C14H12N2O4 (space group P-1), at 3 GPa by GLLB-SC → orientationally averaged effective hole mass (harmonic average) 2.532 m_e
MgGaScSe2STe (space group P1) by SG4 → calculated minimum vertical band gap 1.472 eV
Se3S (space group C2), C2 order with 0% unlike pairs by rev-vdW-DF2 → mean atomic volume 27.5 Å³/atom
Be2CuGaTe4 (space group I-42m) by GGA-PBEsol → bulk modulus K 58 GPa
HfTe5 (space group Cmcm) by SevenNet-l3i5 (machine-learned potential) (remark: doubtful: it includes the strain energy of another functional's geometry) → formation energy per atom -0.46 eV atom⁻¹
Na2MoF6 (space group P-31m) by MS1 (remark: doubtful: it includes the strain energy of another functional's geometry) → formation energy per atom -2.62 eV atom⁻¹
B-tantalum pentoxide (space group C2/c), (001) in-plane biaxial strain of +1.5% by GGA-PBEsol → E_strained − E_unstrained 3.984 meV/atom, average in-plane stress (tensile positive) 4.015 GPa
Cu2Au3Sn (space group Cmmm) by GGA-PBEsol (remark: without LO-TO splitting) → top zone-centre optical mode 160 cm⁻¹